Calculated properties

According to r²SCAN, LaIrAsO [P4/nmm, #129] has a calculated energy gap of 0.0 eV.

According to r2SCAN+rVV10, Pb2Bi2S5 [P-3m1] has a hole effective mass in the ab plane of 0.71 mₑ and an effective mass of holes in the c direction of 0.83 mₑ.

At the r2SCAN+rVV10 level, C13H14CdCl2N2 [P2/c, #13] shows a number of electrons in occupied 2p states per C atom of 2.8, a barycentre of the filled part of the C 2p band referenced to the valence band edge E_v of -5.07 eV, a number of electrons in occupied 3p states per Cl atom of 5.7 and a barycentre of the filled part of the Cl 3p band referenced to the valence band edge E_v of -2.26 eV.

According to r2SCAN shifted to the HSE06 gap, Li2SrSiS4 [I-42m, #121] has a direct absorption onset at α = 1 μm⁻¹ of 4.86 eV, a calculated offset of the absorption onset above the band gap of 1.08 eV, a direct absorption onset at α = 10 μm⁻¹ of 5.11 eV, a direct absorption coefficient at 589 nm of 0.00 per μm and a theoretical maximum power conversion efficiency of a 0.5 μm thick solar cell from direct absorption of 0.0 %.

According to r2SCAN+rVV10, Cs2CuP [Cmcm, #63] has an effective hole mass parallel to a of 0.95 mₑ, an effective mass of holes in the c direction of 1.1 mₑ and a m_h* along b of 7.2 mₑ.

At the r²SCAN level, Ti2Fe2Rh2InAl [P-4m2, #115] shows an intensity reflection coefficient at 450 nm of 53 %, an intensity reflection coefficient at 550 nm of 49 %, an intensity reflection coefficient at 633 nm of 49 % and an intensity reflection coefficient at 650 nm of 51 %.

At the r2SCAN+U level, LaCoSeO6 [P312, #149] shows a number of electrons in occupied 5d states per La atom of 1.0, a barycentre of the filled part of the La 5d band referenced to the valence band edge E_v of -3.55 eV, a number of electrons in occupied 4f states per La atom of 0.2, a barycentre of the filled part of the La 4f band referenced to the valence band edge E_v of -2.25 eV, a number of electrons in occupied 3d states per Co atom of 7.1 and a barycentre of the filled part of the Co 3d band referenced to the valence band edge E_v of -2.00 eV.

At the r2SCAN+rVV10 level, CsAuS [Cmcm, #63] shows an energy offset between the first and second valence bands of 1.13 eV.

According to r²SCAN, Rb4PbO4 [P-1, #2] has a number of electrons in occupied 4p states per Rb atom of 6.0, a barycentre of the filled part of the Rb 4p band referenced to the valence band edge E_v of -9.73 eV, a number of electrons in occupied 6s states per Pb atom of 1.2, a barycentre of the filled part of the Pb 6s band referenced to the valence band edge E_v of -6.90 eV, a number of electrons in occupied 6p states per Pb atom of 1.1 and a barycentre of the filled part of the Pb 6p band referenced to the valence band edge E_v of -1.82 eV.

According to r2SCAN+rVV10, RbAuPSeS2 [C2/m, #12] has a barycentre of the filled part of the Se 4p band referenced to the valence band edge E_v of -1.62 eV, a number of electrons in occupied 3p states per S atom of 4.6 and a barycentre of the filled part of the S 3p band referenced to the valence band edge E_v of -3.11 eV.

At the r²SCAN level, ScAg7Zn5 [Imm2, #44] shows a (ρλ)_max (worst transport axis) of 15.3 ×10⁻¹⁶ Ω m².

According to r²SCAN, PbTa3(PO4)6 [R3, #146] has an E_hull of 5 meV atom⁻¹, a cohesive energy of 5.92 eV per atom, a mass density of 4.46 g/cm³ and a formation energy E_f calculated with spin–orbit coupling (SOC) of -2.519 eV per atom.

At the HSE level, Sn2H3CPO3Cl2 [P-1, #2] shows a calculated energy gap of 4.3 eV.

At the r²SCAN level, Ag4Al3 [P-1, #2] shows an intensity reflection coefficient at 450 nm of 69 %, an intensity reflection coefficient at 550 nm of 73 %, an intensity reflection coefficient at 633 nm of 74 % and an intensity reflection coefficient at 650 nm of 74 %.

According to r2SCAN+SOC, ZnGeAsP [I2_12_12_1, #24] has a split-off energy Δ_so of 0.20 eV, a spin splitting of the valence band of 2 meV, a spin-splitting parameter α of the valence band of 0.21 eV Å, a conduction-band spin splitting of 0.00 meV and a spin-splitting strength α in the conduction band of 0.12 eV Å.

At the r²SCAN level, NiAu5In4 [C2/m, #12] shows a number of electrons in occupied 3d states per Ni atom of 8.9, an occupied Ni 3d band center relative to the Fermi level of -1.79 eV, a number of electrons in occupied 5d states per Au atom of 9.6, an occupied Au 5d band center relative to the Fermi level of -4.74 eV, a number of electrons in occupied 5s states per In atom of 1.3 and an occupied In 5s band center relative to the Fermi level of -5.51 eV.

According to r²SCAN, TaRh [P4/mmm, #123] has a (ρλ)_max (worst transport axis) of 6.33 ×10⁻¹⁶ Ω m².

At the r²SCAN level, IrPt [P4/nmm] shows a lightness (L*) of 90, a CIELAB a* of 0.00, a colour coordinate b* of 2 and a CIELAB chroma C* of 2.

According to r²SCAN, V8C2N [C2/m] has an average Bader volume of V of 11.6 Å³, an average Bader volume of C of 11.1 Å³ and an average Bader volume of N of 9.4 Å³.

According to r²SCAN, HfZrRh [P4/mmm] has a Zr NQCC (absolute value) of 12.0 MHz and a highest NQR transition frequency for Zr of 3.61 MHz.

At the r2SCAN+rVV10 level, Ba2MgAu4Sb3 [P-4m2, #115] shows a Mg NQCC (absolute value) of 2.79 MHz and a highest NQR transition frequency for Mg of 0.836 MHz.

According to r²SCAN, PbHBrF2 [P2_1/m, #11] has a mean net atomic charge of Pb from Bader analysis of 1.46 e, a mean net atomic charge of H from Bader analysis of 0.75 e, a mean net atomic charge of Br from Bader analysis of -0.61 e and a mean net atomic charge of F from Bader analysis of -0.80 e.

At the r²SCAN level, Ag6InGa8 [R-3] shows a spectral width of the indefinite-permittivity range of 0.00 eV and an average interband ε₂ between 800 and 2500 nm of 78.

At the HSE level, C8H22N8NiO10 [P-1, #2] shows a calculated smallest direct band-gap energy E_g,dir of 6.14 eV.